DFT results

clean rutile TiO2(110) surface, reaction Ti* + GeCl4(g) → [1 Ge in Ti's place]* + TiCl4(g) at a top Ti atom (originally bonded to 5 O), 1.15 nm² cell by rev-vdW-DF2//r2SCAN+rVV10 (remark: not checked against measurements; sensitive to the slab's thickness) → reaction energy of the conversion 0.92 eV
clean bixbyite Sc2O3(111), reaction Sc* + NbCl5(g) → [1 Nb in Sc's place, with 2 Cl adsorbed]* + ScCl3(g) at a top Sc atom (originally bonded to 5 O), 1.67 nm² cell by HSE06-D3(BJ)//r2SCAN+rVV10 (remark: not checked against measurements) → reaction energy of the conversion -3.54 eV
clean rutile GeO2(110) surface, reaction Ge* + SiCl4(g) → [1 Si in Ge's place]* + GeCl4(g) at a top Ge atom (originally bonded to 5 O), 1.43 nm² cell by rev-vdW-DF2//r2SCAN+rVV10 (remark: not checked against measurements; sensitive to the slab's thickness) → reaction energy of the conversion -1.29 eV
amorphous SiO2 with 1.4 free OH per nm², reaction Si* + SnCl4(g) → [1 Sn in Si's place]* + SiCl4(g) at a top Si atom (originally bonded to 4 O), 1.45 nm² cell by rev-vdW-DF2//r2SCAN+rVV10 (remark: not checked against measurements; another Si also takes a fifth neighbour, which the equation doesn't show; one patch of a glass that a learned potential made; the site is in a strained three-membered ring; the surface is metastable, as it has a lower form) → reaction energy of the conversion 2.27 eV
adsorbate-free CaO(100), reaction Ca* + ZrCl4(g) → [1 Zr in Ca's place, with 2 Cl adsorbed]* + CaCl2(g) at a top Ca atom (originally bonded to 5 O), 1.37 nm² cell by r2SCAN+rVV10 (remark: not checked against measurements) → reaction energy of the conversion -2.26 eV
pristine monoclinic ZrO2(-111), reaction Zr* + 2 GaCl3(g) → [2 Ga in Zr's place, with 2 Cl adsorbed]* + ZrCl4(g) at a top Zr atom (originally bonded to 6 O), 1.33 nm² cell by r2SCAN+rVV10 (remark: not checked against measurements) → reaction energy of the conversion -0.96 eV
clean bixbyite Y2O3(111), reaction Y* + B(CH3)3(g) → [1 B in Y's place]* + Y(CH3)3(g) at a top Y atom (originally bonded to 5 O), 1.94 nm² cell by rev-vdW-DF2//r2SCAN+rVV10 (remark: not checked against measurements) → reaction energy of the conversion 6.00 eV